DFT results

## protonolysis reaction TaH2F3(g) + H2(g) → TaH3F2(g) + HF(g)
PBE0-D3(BJ)//ωB97X-D3(BJ) results
remark: the same calculation in ωB97M-V missed its lab check on activation energies; the saddle lies below the separated products
singlet TS enthalpy relative to isolated reactants (T = 298 K): 127.3 kJ mol⁻¹

## vapor-phase protolysis WO2Cl2 + HN(CH3)2 -> WO2(N(CH3)2)Cl + HCl
PBE0-D3(BJ)//ωB97X-D3(BJ) results
remark: the same calculation in ωB97M-V missed its lab check on activation energies
singlet TS enthalpy relative to isolated reactants (T = 298 K): 27.5 kJ mol⁻¹

## vapor-phase conversion of TaH(CH3)2Cl2 and SiH4 into TaH2(CH3)Cl2 and SiH3CH3 by exchange of ligands
PBE0-D3(BJ)//ωB97X-D3(BJ) results
remark: not checked against measurements
singlet TS enthalpy relative to isolated reactants (T = 298 K): 75.9 kJ mol⁻¹

## gas-phase addition step W((CH3)3CN)2(N(CH3)2)2 + N2H4 → W((CH3)3CNH)((CH3)3CN)(N(CH3)2)2(NH2NH)
ωB97M-V//ωB97X-D3(BJ) results
remark: not checked against measurements
singlet TS enthalpy relative to isolated reactants (T = 298 K): 74.5 kJ mol⁻¹